Computed values

* ZnK₄P₂ (R-3m, #166), neutral P monovacancy (VP), 28-atom host supercell, chemical potentials taken from the elemental phases: PBE energy of formation 2.57 eV